Calculated properties

SrBi₂O₄ (C2/m, #12), yttrium-for-strontium substitution, 1 in every 4 substituted by r2SCAN+D3(BJ)-ATM → substitution energy E_sub -0.81 eV
TaW₅Mo₃ (P1̄, #2), niobium-for-tantalum substitution, 1 in every 4 substituted by MACE-MPA-0 (machine-learned potential) → substitution energy E_sub 0.14 eV
In₄Ga₂AsSb₅ (P3m1, #156), tin-for-indium substitution (site 2 of 4), 1 in every 12 substituted by MACE-MPA-0 (machine-learned potential) → substitution energy E_sub 0.47 eV
La₈PtGe₅ (I4̄, #82), indium-for-germanium substitution (site 2 of 2), 1 in every 10 substituted by DFT (PBEsol) → substitution energy E_sub 1.29 eV
FeAl₆ (Cmcm, #63), tin-for-iron substitution, 1 in every 4 substituted by optPBE-vdW (remark: doubtful: it includes the strain energy of another functional's geometry) → substitution energy E_sub 3.89 eV
vanadium aluminum carbide MAX phase (P6₃/mmc, #194), sulfur-for-carbon substitution, 1 in every 8 substituted by r2SCAN meta-GGA → substitution energy E_sub 1.60 eV
Ta₂GaC MAX phase (P6₃/mmc, #194), scandium-for-tantalum substitution, 1 in every 16 substituted by r2SCAN+rVV10 → substitution energy E_sub -0.81 eV
NbIn (I4/mmm, #139), lead-for-indium substitution, 1 in every 12 substituted by r2SCAN+SOC (remark: doubtful: it includes the strain energy of another functional's geometry) → substitution energy E_sub 0.40 eV
chalcopyrite-type zinc tin phosphide, niobium-for-tin substitution, 1 in every 8 substituted by PET-OMat-S+D3(BJ) (machine-learned potential) → substitution energy E_sub 0.75 eV
2H-silver aluminate, copper-for-silver substitution, 1 in every 8 substituted by vdW-DF3-opt2 → substitution energy E_sub -0.20 eV
BaSbAs (P3m1, #156), nickel-for-arsenic substitution, 1 in every 9 substituted by r2SCAN+rVV10 → substitution energy E_sub 0.51 eV
zinc oxide, selenium-for-oxygen substitution, 1 in every 24 substituted by HSE06 hybrid DFT → substitution energy E_sub 2.66 eV
platinum sesquisulfide (C2/m, #12), phosphorus-for-sulfur substitution (site 3 of 3), 1 in every 18 substituted by r2SCAN meta-GGA (remark: doubtful: it includes the strain energy of another functional's geometry) → substitution energy E_sub 0.08 eV
Al₃N₂As (P6₃mc, #186), zinc-for-aluminum substitution (next to 4 N), 1 in every 24 substituted by vdW-DF3-opt2 (remark: doubtful: it includes the strain energy of another functional's geometry) → substitution energy E_sub 0.85 eV
MnFe₃N₄ (I4̄2m, #121), copper-for-manganese substitution, 1 in every 4 substituted by DFT (PBEsol) → substitution energy E_sub 1.67 eV
BaMgAsH (P3m1, #156), germanium-for-arsenic substitution, 1 in every 9 substituted by r2SCAN meta-GGA → substitution energy E_sub 2.26 eV